compound  case  functional  remark  Bader electron transfer ΔN (defect → bottom-electrode atoms)  excess Bader electron count due to the defect, summed over the top electrode's own atoms  Bader charge of the moved O [e]  depth of the moved O past the electrode's first metal plane [Å]
shorted Hf₀.₅Zr₀.₅O₂-based FeCAP (Pca21 phase, (001) orientation) with WSi₂(001) electrodes terminated by silicon  8 cation planes thick, ordered alloy, tetragonal WSi2 strained to fit the film, abrupt single-domain model, polarization counted from cubic fluorite, polarized from bottom to top, with one O moved from the film's outermost layer into the electrode at the top interface, one per 53 Å², neutral cell  r²SCAN+rVV10  not checked against measurements  0.07  -1.12  -1.65  2.56